DFT results

formula & system & theory & remark & result \\
\hline
rutile TiO$_{2}$ with 2 Sc_Ti and 1 V_O per 8-f.u. cell & lowest arrangement found, (101) film clamped to the lattice of SnO2, space group P1, the ideal rutile cell's axes & DFT (PBEsol) & not checked against measurements & lattice constant a 4.756 Å; lattice constant b 4.772 Å; lattice constant c 3.021 Å; volume per formula unit 34.16 Å³; largest deviation of a cell angle from 90° 4.0 degrees \\
ZrO$_{2}$ (polar orthorhombic Pca2₁) doped with Sc on 18.8% of the cation sublattice and charge-balanced by vacancies on 4.69% of O sites & stress-free, one quasi-random Zr26Sc6O61 cell & r²SCAN+rVV10 & not checked against measurements; a more distorted form of the stress-free polar phase is lower & lattice constant a 5.204 Å; lattice constant b 5.059 Å; lattice constant c 5.108 Å \\
rock-salt AlN doped with 50 at.% Y (cation basis) & stress-free, one quasi-random Al24Y24N48 cell & DFT (PBEsol) & not checked against measurements & lattice constant a 4.565 Å \\
w-GaN:Y with Y at 33.3% of cation sites & (0001) film at 0% biaxial strain, one quasi-random Ga32Y16N48 cell & DFT (LDA) & not checked against measurements & lattice constant a 3.367 Å; lattice constant c 5.244 Å \\
w-Al$_{0.75}$Sc$_{0.25}$N:Y with Y at 16.7% of cation sites & (0001) film at 0% biaxial strain, one quasi-random Al28Sc12Y8N48 cell & r²SCAN+rVV10 & not checked against measurements & lattice constant a 3.352 Å; lattice constant c 5.059 Å \\
polar orthorhombic (Pca2_1) Hf$_{0.5}$Zr$_{0.5}$O$_{2}$, Al on 12.5% of cation sites, Ti on 6.25% of cation sites, compensating O vacancies on 3.12% of O sites & stress-free, one quasi-random Hf13Zr13Al4Ti2O62 cell & hybrid DFT (HSE06) & not checked against measurements; the polar phase is strongly distorted; a more distorted form of the stress-free polar phase is lower & lattice constant a 5.290 Å; lattice constant b 4.972 Å; lattice constant c 5.086 Å \\
layered hexagonal (held flat) GaN with Sb on 4.17% of the cation sites & stress-free, one quasi-random Ga46Sb2N48 cell & r²SCAN+rVV10 & not checked against measurements & lattice constant a 3.301 Å; lattice constant c 4.891 Å \\
layered hexagonal (held flat) GaN with As on 8.33% of the anion sites & stress-free, Ga48N44As4 cell & DFT (r2SCAN) & not checked against measurements & lattice constant a 3.343 Å; lattice constant c 5.075 Å \\